1. TlAgF6 (P-1), element: F, site: F1: BSE on r²SCAN BSE depth of the lowest-energy F K-edge XAS peak below the CBM 3.1 eV, F K-edge XLD 4.88 Mb
2. Ni2MnGe (nickel manganese germanide) (Pmmn, #59): r²SCAN enthalpy of formation -0.29 eV per atom
3. F2 H6 N1 Si1 (P-3, #147): r²SCAN+D4 V/N 9.7 Å³ per atom
4. Sr-Ni-Zn compound Sr13Ni2Zn2 (Immm, #71), non-spin-polarized: r²SCAN enthalpy of formation 0.03 eV per atom
5. Ni2CoSe3 (nickel cobalt selenide) (P63/mmc, #194): r²SCAN V/N 16.4 Å³ per atom
6. SiBr3F (Pnma): r²SCAN+D4 enthalpy of formation -1.50 eV per atom
7. VCoGa8 (P4/mmm): r²SCAN enthalpy of formation 0.05 eV per atom
8. B1 Ge3 V5 (P63/mcm, #193): GGA-PBE enthalpy of formation -0.46 eV per atom
9. Cl1 F5 Sc2 (Imm2, #44): r²SCAN+rVV10 V/N 15.9 Å³ per atom
10. monoclinic WO2: r²SCAN crystallographic density Dx 10.77 g/cm³, E_hull (compound itself excluded from the hull) 2 meV/atom, cohesive energy of the solid 6.64 eV per atom, electronic DOS g(EF) 0.13 per eV per atom; vs expt.: density = 10.8 g/cm³ (monoclinic, 298 K), cohesive energy = 6.71 eV per atom (heats of formation)
11. VCoAs (vanadium cobalt arsenide) (Pnma, #62): r²SCAN linear response, Monte Carlo antiferromagnetic ordering temperature T_N from linear-response exchange parameters 595 K
12. BaCa2Bi2 (P-3m1): GGA-PBE crystallographic density Dx 5.12 g/cm³, E_hull (compound itself excluded from the hull) -36 meV/atom, cohesive energy of the solid 3.09 eV per atom
13. Ba1 C2 O6 Zn1 (I-42d, #122): r²SCANh theoretical minimum direct band gap 5.80 eV, crystallographic density Dx 3.93 g/cm³, E_hull (compound itself excluded from the hull) 32 meV/atom
14. Sb1 Te1 V6 (Pm-3, #200): r²SCAN enthalpy of formation -0.24 eV per atom
15. SrCu2ZnO4 (strontium copper zinc oxide) (P4/mmm, #123): r²SCAN E_hull (compound itself excluded from the hull) 111 meV/atom, electronic DOS g(EF) 0.04 per eV per atom
16. K2CdNiF6 (potassium cadmium nickel fluoride) (Fm-3m, #225): r²SCAN largest atomic magnetic moment 1.71 μ_B, magnetic polarization J 0.00 T, magnetic energy difference ΔE = E_other − EFM (lowest-energy other order) -6 meV per magnetic atom
17. Tl2Fe5O9 (thallium iron oxide) (P-3m1, #164): r²SCAN total magnetic moment per atom 0.00 Bohr magnetons per atom
18. Sc2NiGe (scandium nickel germanide) (Pmn21, #31): GGA-PBE enthalpy of formation -0.69 eV per atom
19. TcO2·2H2O (C2/c, #15): r²SCAN crystallographic density Dx 3.94 g/cm³, E_hull (compound itself excluded from the hull) 80 meV/atom, cohesive energy of the solid 4.17 eV per atom, electronic DOS g(EF) 0.08 per eV per atom
20. MnVF6 (manganese vanadium fluoride) (R-3, #148): r²SCAN largest atomic magnetic moment 4.04 μ_B, magnetic polarization J 0.68 T, magnetic energy difference ΔE = E_other − EFM (lowest-energy other order) 3 meV per magnetic atom
21. Fe6Rh2N (iron rhodium nitride) (I4/mmm, #139): r²SCAN V/N 12.1 Å³ per atom
22. LuIrBeSi2 (lutetium iridium beryllium silicide) (I-4m2, #119): GGA-PBE enthalpy of formation -0.72 eV per atom
23. Al4 Fe4 Mn2 Si2 Ti1 (Immm, #71): r²SCAN V/N 13.0 Å³ per atom
24. Po2 Yb1 (I4/mcm, #140): r²SCAN enthalpy of formation -0.98 eV per atom
25. F1 H1 Mg1 O1 (Pnma, #62): AFQMC on cohesion (against r²SCAN) change in cohesive energy on going from DFT to auxiliary-field QMC -0.02 eV per atom
26. AgTaMo2S6 (silver tantalum molybdenum sulfide) (Cm, #8): HSE theoretical band gap 1.44 eV
27. Sm3Bi2Te3 (samarium bismuth telluride) (P63/mcm, #193): GGA-PBE enthalpy of formation -1.03 eV per atom
28. As2 Se2 Te1 (R3m, #160): r²SCAN+rVV10 E_hull (compound itself excluded from the hull) 21 meV/atom
29. Cu2 Se3 Si1 (Cc, #9): r²SCAN+rVV10 crystallographic density Dx 5.32 g/cm³, E_hull (compound itself excluded from the hull) 16 meV/atom, cohesive energy of the solid 3.87 eV per atom; vs expt.: density = 5.15 g/cm³ (β, monoclinic)
30. Cl2 S8 V1 W4 (P3m1, #156): r²SCAN+rVV10 largest atomic magnetic moment 2.27 μ_B, magnetic polarization J 0.00 T, magnetic energy difference ΔE = E_other − EFM (lowest-energy other order) -298 meV per magnetic atom
31. LiAgPdI6 (lithium silver palladium iodide) (R3, #146): r²SCAN+rVV10 enthalpy of formation -0.45 eV per atom
32. Cr3 O8 P2 (C2, #5): r²SCAN+U+rVV10 total magnetic moment per atom 0.31 Bohr magnetons per atom